DFT results

compound	symmetry	system	experimental value	functional	theoretical Eg^dir [eV]
LaS8ScTa2	Cm	-	-	HSE06+D3(BJ)	1.695
CsCuO2	Cmcm	+1.5% biaxial strain in the (001) plane, other dimensions held	-	DFT-PBEsol	1.195
tetragonal barium metatitanate	-	(001) in-plane biaxial strain of +0.75%	unstrained BaTiO3 (tetragonal, P4mm): smallest direct gap 3.05 eV (single crystal, 298 K, from k^2 extrapolation, optical absorption edge)	GW (G₀W₀@PBE)	3.788
GeSe	-	sheet	-	hybrid DFT (HSE06)	1.549
wurtzite aluminium antimonide	P63mc	applied [11-20]–[0001] shear of +3%	unstrained AlSb (F-43m): smallest direct gap 2.3 eV (300 K)	HSE06@PBE	1.468
ordered Ba0.5Sr0.5HfO3	Fm-3m	-	-	HSE06@PBE	5.457
Ge9Si	R3m	-	-	DFT-PBE	0.339
AlInO3	R32	-	-	HSE06@PBE	4.564